| Crystal | Symmetry | Theory | Result |
|---|---|---|---|
| TaPd6Sn | P4/mmm | r²SCAN | mean Bader basin volume (Ta) 12.8 Å³; mean Bader basin volume (Pd) 16.0 Å³; mean Bader basin volume (Sn) 16.2 Å³ |
| La₂ScMg₆ | P6/mmm | r²SCAN | mean Bader basin volume (La) 32.3 Å³; mean Bader basin volume (Sc) 23.9 Å³; mean Bader basin volume (Mg) 21.9 Å³ |
| LuAlO₃ (LuAP) | Pnma | r²SCAN | mean Bader basin volume (Lu) 11.2 Å³; mean Bader basin volume (Al) 3.1 Å³; mean Bader basin volume (O) 11.8 Å³ |
| TiPdPtCu | I-4m2 | r²SCAN | mean Bader basin volume (Ti) 9.2 Å³; mean Bader basin volume (Pd) 16.3 Å³; mean Bader basin volume (Pt) 19.5 Å³; mean Bader basin volume (Cu) 11.7 Å³ |
| EuMgNi₂Ge₂ | P-3m1 | r²SCAN | mean Bader basin volume (Eu) 20.4 Å³; mean Bader basin volume (Mg) 5.2 Å³; mean Bader basin volume (Ni) 16.7 Å³; mean Bader basin volume (Ge) 22.7 Å³ |
| Au10Zn2Bi | Fmmm | r²SCAN | mean Bader basin volume (Au) 19.4 Å³; mean Bader basin volume (Zn) 11.2 Å³; mean Bader basin volume (Bi) 23.9 Å³ |
| Th₇Ru₃ | P6₃mc | r²SCAN | mean Bader basin volume (Th) 27.7 Å³; mean Bader basin volume (Ru) 25.6 Å³ |
| Sc₂Ir₃Si₅ | Ibam | r²SCAN | mean Bader basin volume (Sc) 11.2 Å³; mean Bader basin volume (Ir) 25.0 Å³; mean Bader basin volume (Si) 12.0 Å³ |